Computed values

(110) face of bare tungsten, ordered monolayer of the amine C18H39N (R-NH2 → RNH2*, R = octadecyl), coverage 4.72 molecules nm⁻², 1 per surface cell | r²SCAN+rVV10 on rev-vdW-DF2 geometries (remark: not checked against measurements) | reaction energy per molecule (from the uncoated surface and the gas, negative if favourable): -2.64 eV | work function of the uncoated surface: 5.02 eV
(110) face of bare molybdenum, ordered monolayer of the alkyne C20H38 (R-C≡CH → RCC* + ½ H2, R = octadecyl), coverage 4.77 molecules nm⁻², 1 per surface cell | BEEF-vdW on rev-vdW-DF2 geometries (remark: this kind of calculation missed its lab check; such changes were mostly too negative) | change in work function on coating: -0.70 eV
the gas-phase reaction Hf(CH3)2Cp2 + B(OH)(OSiH3)2 → Hf(OB(OSiH3)2)(CH3)2Cp + CpH, second reactant: a molecular model of boron's hydroxyl; surface modeled: silica | ωB97X-D3(BJ) | reaction entropy at 298 K and 1 bar: 21.7 J/(mol K) | zero-point contribution to the reaction enthalpy: -10.0 kJ/mol
polar orthorhombic (Pca21) ZrO2 with Nb on 12.5% of the cation sites and compensating vacancies on 3.12% of the cation sites, stress-free, one quasi-random Zr27Nb4O64 cell, uniform polarization reversal through the tetragonal structure | HSE06 on r²SCAN+rVV10 geometries (remark: not checked against measurements; the tetragonal structure is distorted) | switching barrier: 37.0 meV per formula unit
rutile cell of 8 TiO2 formula units with 2 Ti replaced with Y and 1 O atom removed, MoO2-clamped (101) epitaxial film, most stable arrangement identified, space group P1, ideal rutile axis convention, fixed-strain monodomain values at 0 K | r²SCAN+rVV10 with PBEsol's Born charges and ε∞ (remark: this method missed its lab check; undoped rutile TiO2 comes out much too soft) | permittivity between fields of ±1 MV/cm (normal to the film): 39.7 | polarization induced by 1 MV/cm (normal to the film, in the stiffer sense): 3.39 μC/cm² | energy density stored at 1 MV/cm (normal to the film, in the stiffer sense): 1.68 J/cm³
I_Te defect in a free-standing 2H-MoTe2 monolayer | r²SCAN+rVV10 (remark: such values missed their lab check) | transition level above valence band (+1/0): 0.73 eV | transition level below conduction band (+1/0): 0.44 eV | transition level relative to the vacuum level (+1/0): -4.34 eV | transition level above valence band (0/-1): 1.28 eV | transition level below conduction band (0/-1): -0.10 eV | transition level relative to the vacuum level (0/-1): -3.80 eV
2-atom Ag cluster on Ru(0001), with a full layer of H in fcc hollows, most stable flat-lying geometry | r²SCAN+rVV10 | shortest Ag-Ag distance within the cluster: 2.70 Å | shortest distance to a surface H atom: 2.10 Å | net Bader charge on the cluster: 0.40 e | net Hirshfeld spin moment on the cluster: 0.0 μB | adhesion energy against the free cluster frozen in this shape (positive if bound): 2.52 eV
α-alumina (R-3c, no. 167), aluminum-site lanthanum, neutral charge state, relaxed off-site La, defect density 1e20 cm^-3, orientation-averaged | PBEsol (partly with r²SCAN force constants) + T-matrix and Boltzmann transport (remark: the same calculation in r2SCAN missed its lab check; may not be converged in the phonon mesh) | lattice thermal conductivity at 300 K (free paths limited by boundaries to 20 nm): 9.96 W/(m K) | lattice thermal conductivity at 300 K (free paths limited by boundaries to 100 nm): 14.8 W/(m K) | lattice thermal conductivity at 300 K (free paths limited by boundaries to 1000 nm): 20.5 W/(m K)
a Si dangling bond (backed by three O) near the interface of nitrided SiO2 on Si(110), 6.1 Å into the amorphous SiO2 from interface 1, Fermi level at the VBM of Si, against H2 molecules | HSE06 (remark: one site in one model; not checked against measurements) | formation energy from the H-passivated site (charge +1): 1.58 eV | formation energy from the H-passivated site (charge 0): 1.94 eV
α′-Ag3In (Pm-3m, no. 221) | r2SCAN (remark: not checked against measurements) | electron-phonon coupling constant λ: 0.361 | transport electron-phonon coupling constant λ_tr: 0.366 | logarithmic average phonon energy ω_log: 8.44 meV
complexation equilibrium [Ga(HO2)(H2O)5]²⁺ + HO2⁻ ⇌ [Ga(HO2)2(H2O)4]⁺ + H2O in water, ligand, in any protonation state: peroxide | ωB97M-V/SMD//B3LYP-D4 with 12 explicit outer waters plus a DLPNO-CCSD(T) correction found without them (remark: the same calculation in ωB97M-V/SMD missed its lab check; the method's mean absolute error on like measurements is 2.3 log units) | log10 of the binding constant at 25 °C: 7.3
bare copper(111), tris(dimethylamino)silane adsorbed, lateral cell area: 0.88 nm² | RPBE//r²SCAN+rVV10 (remark: not checked against measurements) | molecular adsorption energy (negative if bound): 1.18 eV
third intermediate in the aqueous cleavage of the Si-N bond of Si(NH2)F2-N(SiH3)2 (a cluster model of silicon nitride) by water, 3 further explicit waters, in pure water, associative path; at this point: adduct | ωB97M-V/SMD//B3LYP-D4 | Si-N Wiberg bond order (bond to the leaving group): 0.62 | intrinsic atomic orbital charge on the central Si: 1.86 e | intrinsic atomic orbital charge on the leaving N: -1.33 e
cyclo[CH(Si)CHCHCHCH] adsorbed on δ-phase Ni2Si(100) with Ni termination (axes b < a < c) | optB88-vdW//rev-vdW-DF2 (remark: the same calculation in rev-vdW-DF2 missed its lab check) | formation energy (against SiH4(g), CH4(g) and H2(g)): 3.77 eV
O vacancy near the interface of SiO2 on the (0001) and (000-1) faces of 4H-SiC, 3.1 Å into the amorphous SiO2 from interface 1, the Si face, (0001), of 4H-SiC against SiO2, total charge 0, reaction: Si-Si + H2O → Si-OH + H-Si | r2SCAN (remark: one path at one site in one model; a route with other bond changes is lower; more than one step, with one saddle converged; not checked against measurements) | energy of the transition state relative to the neutral site alone and H2O in the gas: 2.86 eV
three-coordinated Si defect (2 × Si, 1 × O neighbors) near the interface of Si(001) with a SiO2/HfO2 stack, SiO2 next to the Si, 0.5 Å into the Si from interface 4, the lower (001) face of Si against SiO2, total charge 0, reaction: Si-H + H2O → Si-OH + H2 | r²SCAN+rVV10 (remark: one path at one site in one model; more than one step, with one saddle converged; not checked against measurements) | energy of the transition state relative to the neutral passivated site alone and H2O in the gas: 0.85 eV
bilayer of WSSe (S-W-Se from the bottom) on WSSe (Se-W-S from the bottom) midway between AbA BcB and AbA CaC stacking, stacking written from the bottom layer up, anion sites capitalized, field D/ε0 applied normal to the layers, positive toward the top, no relaxation in the field | r²SCAN+rVV10 (remark: not checked against measurements) | energy relative to AbA BcB stacking at -2 V/nm: 15.87 meV per unit cell | energy relative to AbA BcB stacking at -1 V/nm: 15.56 meV per unit cell | energy relative to AbA BcB stacking at -0.4 V/nm: 15.37 meV per unit cell | energy relative to AbA BcB stacking at 0 V/nm: 15.25 meV per unit cell | energy relative to AbA BcB stacking at 0.4 V/nm: 15.12 meV per unit cell | energy relative to AbA BcB stacking at 1 V/nm: 14.92 meV per unit cell
Si(100)-(2×1), with one H on each dimer atom, reaction RuCp2 → Ru(C5H5)* + C5H5* (with further changes of bonds, opening one of the surface's Si-Si bonds; RuCp2 = bis(cyclopentadienyl)ruthenium), 1.18 nm² cell | HSE06-D3(BJ)//r²SCAN+rVV10 (remark: r2SCAN+rVV10 missed its lab check on barriers; a higher saddle may lie on the way; other bonds change too; the saddle covers only part of the step) | activation barrier (from the adsorbed state): 2.57 eV | transition-state energy (relative to the separated reactants): 1.89 eV
reactant complex of the gas-phase oxygen transfer Co(CO)3 + N2O → CoO(CO)3 + N2, multiplicity = 2 | PW6B95-D3(BJ)//ωB97X-D3(BJ) (remark: not checked against measurements; spin-contaminated) | enthalpy at 298 K relative to the separated reactants: -20.8 kJ/mol
SiH4(a) + F(a) → SiH3(a) + HF(a) on tetragonal MoSi2(112) (Si-terminated) | harmonic transition-state theory on rev-vdW-DF2 (remark: this method missed its lab check on barriers) | log10 of the forward rate constant in s⁻¹ (200 °C, per site at unit coverages): -8.2 | log10 of the forward rate constant in s⁻¹ (300 °C, per site at unit coverages): -4.8 | log10 of the forward rate constant in s⁻¹ (400 °C, per site at unit coverages): -2.4 | log10 of the backward rate constant in s⁻¹ (300 °C, per site at unit coverages): 3.2
amorphous InGaZnO4 with a low mass density of 5.24 g cm⁻³, Zn atom (bonded to 4 O; 2.47 Å from the defect) at interstitial H (charge -1; as a hydroxyl; nearest metals Zn at 2.5 Å, In at 2.7 Å, In at 2.7 Å, Zn at 3.1 Å and In at 3.3 Å) | HSE06 on r²SCAN geometries (remark: such values missed their lab check; a learned potential made the glass; it may ionize in a larger cell; metals trap two of the electrons, and in HSE06 such forms are almost never as stable as charge +1; includes a lasting rearrangement of the glass) | quadrupole coupling C_Q of ⁶⁷Zn: 16.6 MHz
oxygen-vacancy–fluorine complex near the interface of an amorphous HfO2 film on amorphous In2O3, a-HfO2 side of interface 1, d = 0.0 Å | HSE06 (remark: one site in one model; a lower structure may be missing; not checked against measurements) | binding energy (positive if bound) relative to a free F atom (Fermi level at the VBM of amorphous In2O3): 2.96 eV | binding energy (positive if bound) relative to a free F atom (Fermi level at mid-gap of amorphous In2O3): 3.98 eV | binding energy (positive if bound) relative to a free F atom (Fermi level at the CBM of amorphous In2O3): 5.00 eV
CHCHCHCHCHCO + O → CCHCHCHCHCO + OH reaction with all species adsorbed on Rh(111) | rev-vdW-DF2 | C-H distance in the transition state (breaking bond): 1.43 Å | H-O distance in the transition state (forming bond): 1.28 Å | magnitude of the transition state's imaginary frequency (rigid slab): 1720 cm-1 | net Bader charge on the adsorbate in the transition state: -1.29 e | zero-point correction to the forward barrier: -0.15 eV
gas-phase reaction AlF3(OMe2) → AlF3 + Me2O | ωB97M-V//PBE0-D3(BJ) (remark: this method missed its lab check) | bond dissociation enthalpy at 298 K: 148.1 kJ/mol | Gibbs energy of reaction at 298 K and 1 bar: 105 kJ/mol | Gibbs energy of reaction at 500 K and 1 bar: 74 kJ/mol | Gibbs energy of reaction at 700 K and 1 bar: 44 kJ/mol